Calculated properties

ωB97X-D3(BJ) predicts that the gas-phase formation of ZrH2F2 and AlH2F from ZrHF3 and AlH3 via ligand exchange has a length of the newly formed Zr–H bond in the first product of 1.85 Å, a MBO of the newly formed Zr–H bond in product 1 of 0.96, a first product's Hirshfeld charge on zirconium of 0.87 e, a r(Al–F) for the bond formed in the second product of 1.66 Å, an Al–F Mayer bond order in the second product (new bond) of 1.08 and a Hirshfeld charge on Al in the second product of 0.61 e.